crystal & space group & functional & R(450 nm) [%] & R(550 nm) [%] & R(633 nm) [%] & R(650 nm) [%] \\
\hline
NbRuZn4 & F-43m & r2SCAN & 56 & 59 & 59 & 59 \\
As4Ca3Ni2 & C2/m & r2SCAN & 41 & 44 & 47 & 47 \\
NiRuScSn & F-43m & r2SCAN & 50 & 46 & 47 & 47 \\
CuPdZnZr & F-43m & r2SCAN & 39 & 39 & 38 & 42 \\
Sc2Zn3Al & P63/mmc & r2SCAN & 44 & 55 & 57 & 57 \\
Ag2Sn2Sr & I4/mmm & r2SCAN & 52 & 43 & 38 & 37 \\
ordered Mg0.2Zn0.8Ag & P4/mmm & r2SCAN & 60 & 60 & 74 & 81 \\
BaGa5Pt3 & Cmcm & r2SCAN & 46 & 52 & 64 & 66 \\